Calculated properties

Task: estimate the r2SCAN+rVV10 result for the band of the Si-O stretch of OH bonded to Si (the 2nd highest in wavenumber of 3 such; 2 modes per cell) at the reacting site before the step O-H* + O-SiMe2(NMe2)* → (O)2SiMe2* + HNMe2 (earlier: SiMe2(NMe2)2 binds at O-H and loses NMe2 as HNMe2) on SiO2 (amorphous, surface OH: 4.1 nm⁻²) (1.5 nm² supercell) (remark: one small patch, and a learned potential made the glass).
Answer: d_avg of the bonds involved in the stretching mode 1.600 angstrom, bond-projected interatomic force constant in Cartesian coordinates 30.7 eV/Å² and share of the assigned vibration in the band 64 %